Computed values

Within B2GP-PLYP-D3(BJ)//ωB97X-D3(BJ), the gas-phase DEA reaction e⁻ + CF → C + F⁻ (remark: not checked against measurements) is found to have a 0 K thermochemical threshold energy of 2.24 eV.

the gas-phase ion-pair formation e⁻ + AlMe(hfac) → AlMe⁺ + hfac⁻ + e⁻ (hfac: hexafluoroacetylacetonato) was studied in r2SCAN-D4//ωB97X-D3(BJ) (remark: not checked against measurements), where its 0 K thermochemical threshold energy equals 9.03 eV.

the gas-phase dissociative ionization e⁻ + AcOnBu → CH3CH2CH2CH2OCO⁺ + CH3 + 2 e⁻ (parent molecule: butyl acetate) was studied in ωB97M-V//ωB97X-D3(BJ), where its 0 K thermochemical threshold energy equals 10.83 eV.

Within r2SCAN-D4//ωB97X-D3(BJ), the SiO⁺ + I + 2e⁻ channel in electron ionization of gaseous SiOI (remark: not checked against measurements) is found to have a 0 K thermochemical threshold energy of 12.25 eV.

the gas-phase dissociative ionization e⁻ + Htfac → CH3C(O)CHCCF3⁺ (as loosely held pieces) + OH + 2 e⁻ (parent molecule: trifluoroacetylacetone (enol)) was studied in B2GP-PLYP-D3(BJ)//ωB97X-D3(BJ) (remark: this method's mean absolute error is over its lab check's limit), where its 0 K thermochemical threshold energy equals 12.54 eV.

the WCl<sub>4</sub> + S⁻ channel of DEA to gaseous WSCl<sub>4</sub> was studied in B2GP-PLYP-D3(BJ)//ωB97X-D3(BJ) (remark: not checked against measurements), where its 0 K thermochemical threshold energy equals 2.45 eV.

Within ωB97M-V//ωB97X-D3(BJ), the gas-phase dissociative ionization e⁻ + SiMe(OEt)3 → Si(OEt)3⁺ + CH3 + 2 e⁻ (remark: not checked against measurements) is found to have a 0 K thermochemical threshold energy of 9.92 eV.

the reaction CH<sub>2</sub>FI(g) + e⁻ → CH<sub>2</sub>F⁻(g) + I(g) was studied in ωB97M-V//ωB97X-D3(BJ) (remark: not checked against measurements), where its 0 K thermochemical threshold energy equals 1.98 eV.

the gas-phase dissociative ionization e⁻ + HfF2Cl → HfF2 + Cl⁺ + 2 e⁻ was studied in PBE0-D3(BJ)//ωB97X-D3(BJ) (remark: not checked against measurements; the spin-orbit correction may lower a closed shell slightly too much), where its 0 K thermochemical threshold energy equals 18.21 eV.

gas-phase W(NH<sub>3</sub>)⁺ production via e⁻ + W(CO)(NH<sub>3</sub>) → W(NH<sub>3</sub>)⁺ + CO + 2e⁻ was studied in PBE0-D3(BJ)//ωB97X-D3(BJ) (remark: not checked against measurements), where its 0 K thermochemical threshold energy equals 7.55 eV.

the gas-phase ion-pair formation e⁻ + IrCp(CO) → IrCp⁻ + CO⁺ + e⁻ was studied in ωB97M-V//ωB97X-D3(BJ) (remark: not checked against measurements; a ground state's spin is unsure), where its 0 K thermochemical threshold energy equals 15.88 eV.

the gas-phase ion-pair dissociation e⁻ + CF<sub>3</sub>SH → CF<sub>3</sub>S⁺ (rearranged) + H⁻ + e⁻ (parent molecule: trifluoromethanethiol) was studied in r2SCAN-D4//ωB97X-D3(BJ) (remark: not checked against measurements), where its 0 K thermochemical threshold energy equals 12.36 eV.

the gas-phase dissociative ionization e⁻ + HfCl3(SMe) → HfCl2(SMe)⁺ (rearranged) + Cl + 2 e⁻ was studied in CCSD(T)//ωB97X-D3(BJ) (remark: not checked against measurements), where its 0 K thermochemical threshold energy equals 12.48 eV.

the gas-phase ion-pair formation e⁻ + MgCl(OMe) → Mg(OMe)⁺ + Cl⁻ + e⁻ was studied in PBE0-D3(BJ)//ωB97X-D3(BJ) (remark: not checked against measurements), where its 0 K thermochemical threshold energy equals 8.63 eV.

Within B2GP-PLYP-D3(BJ)//ωB97X-D3(BJ), the gas-phase dissociative ionization e⁻ + GeMe3(SiCl3) → GeMe3 + SiCl3⁺ + 2 e⁻ (remark: not checked against measurements) is found to have a 0 K thermochemical threshold energy of 11.23 eV.

Within B2GP-PLYP-D3(BJ)//ωB97X-D3(BJ), the gas-phase dissociative electron attachment e⁻ + AlCl2(hfac) → AlCl(hfac) + Cl⁻ (hfac: hexafluoroacetylacetonato) (remark: not checked against measurements) is found to have a 0 K thermochemical threshold energy of 1.03 eV.

Within r2SCAN-D4//ωB97X-D3(BJ), the gas-phase dissociative electron attachment e⁻ + HfCpBr3 → HfBr3⁻ + Cp (remark: not checked against measurements) is found to have a 0 K thermochemical threshold energy of 3.12 eV.

Within ωB97M-V//ωB97X-D3(BJ), the electron-impact fragmentation of GaCl<sub>2</sub>I gas into the cation GaCl<sub>2</sub>⁺ and the atomic anion I⁻ (remark: not checked against measurements) is found to have a 0 K thermochemical threshold energy of 8.01 eV.

Within ωB97M-V//ωB97X-D3(BJ), the electron-impact fragmentation of InH<sub>3</sub>(C<sub>2</sub>H<sub>4</sub>) gas into the cation InH<sub>2</sub>(C<sub>2</sub>H<sub>4</sub>)⁺ and the atomic anion H⁻ (remark: not checked against measurements) is found to have a 0 K thermochemical threshold energy of 8.35 eV.

the gas-phase ion-pair formation e⁻ + Mo(EtCp)(CO)2(NO) → Mo(CO)2(NO)⁺ + EtCp⁻ + e⁻ was studied in r2SCAN-D4//ωB97X-D3(BJ) (remark: not checked against measurements), where its 0 K thermochemical threshold energy equals 10.12 eV.

Within B2GP-PLYP-D3(BJ)//ωB97X-D3(BJ), the gas-phase dissociative electron attachment e⁻ + C2F5CH=CH2 → CH2CHCF2CF2⁻ (as loosely held pieces) + F (parent molecule: 3,3,4,4,4-pentafluoro-1-butene) (remark: not checked against measurements) is found to have a 0 K thermochemical threshold energy of 3.39 eV.

the gas-phase dissociative ionization e⁻ + BMeF → BMe⁺ + F + 2 e⁻ was studied in CCSD(T)//ωB97X-D3(BJ) (remark: not checked against measurements), where its 0 K thermochemical threshold energy equals 14.72 eV.

the electron-impact fragmentation of SnHI<sub>3</sub> gas into the cation SnHI<sub>2</sub>⁺ and the atomic anion I⁻ was studied in CCSD(T)//ωB97X-D3(BJ) (remark: not checked against measurements), where its 0 K thermochemical threshold energy equals 7.08 eV.

Within r2SCAN-D4//ωB97X-D3(BJ), the gas-phase dissociative ionization e⁻ + Ge(OH)(Me-amd) → Ge(Me-amd)⁺ + OH + 2 e⁻ (Me-amd: N,N'-dimethylacetamidinato) (remark: not checked against measurements) is found to have a 0 K thermochemical threshold energy of 9.87 eV.

Within PBE0-D3(BJ)//ωB97X-D3(BJ), the gas-phase dissociative electron attachment e⁻ + EtSH → CH3CHSH⁻ + H (parent molecule: ethanethiol) (remark: not checked against measurements) is found to have a 0 K thermochemical threshold energy of 3.39 eV.

Within r2SCAN-D4//ωB97X-D3(BJ), the gas-phase dissociative ionization e⁻ + WO2(NMe2)2 → WO2(NMe2)⁺ + NMe2 + 2 e⁻ (remark: not checked against measurements) is found to have a 0 K thermochemical threshold energy of 11.73 eV.

the SiHCl<sub>2</sub>⁺ + Cl + 2e⁻ channel in electron ionization of gaseous SiHCl<sub>3</sub> was studied in CCSD(T)//ωB97X-D3(BJ) (remark: not checked against measurements), where its 0 K thermochemical threshold energy equals 12.50 eV.

Within PBE0-D3(BJ)//ωB97X-D3(BJ), the electron-impact fragmentation of CrO<sub>2</sub>Cl<sub>2</sub> gas into the cation CrOCl<sub>2</sub>⁺ and the atomic anion O⁻ (remark: not checked against measurements; the double hybrid and the other functionals disagree) is found to have a 0 K thermochemical threshold energy of 12.73 eV.

Within ωB97M-V//ωB97X-D3(BJ), the gas-phase dissociative ionization e⁻ + 2-C4F8 → CF3CFCCF3 + F⁺ + 2 e⁻ (parent molecule: (E)-octafluoro-2-butene) is found to have a 0 K thermochemical threshold energy of 22.55 eV.

Within B2GP-PLYP-D3(BJ)//ωB97X-D3(BJ), the gas-phase ion-pair formation e⁻ + SiMe2(OMe)2 → SiMe(OMe)2⁺ + CH3⁻ + e⁻ (remark: not checked against measurements) is found to have a 0 K thermochemical threshold energy of 9.89 eV.

Within B2GP-PLYP-D3(BJ)//ωB97X-D3(BJ), the dissociative (e,2e) reaction of gas-phase CoCl(CO)<sub>3</sub> leading to neutral Co(CO)<sub>3</sub> and the Cl⁺ ion (remark: not checked against measurements; a ground state's spin is unsure; spin-contaminated) is found to have a 0 K thermochemical threshold energy of 16.62 eV.

Within B2GP-PLYP-D3(BJ)//ωB97X-D3(BJ), the gas-phase dissociative electron attachment e⁻ + Ti(C5Me5)(OMe) → Ti(C5Me5) + OCH3⁻ (remark: not checked against measurements; a ground state's spin is unsure) is found to have a 0 K thermochemical threshold energy of 3.60 eV.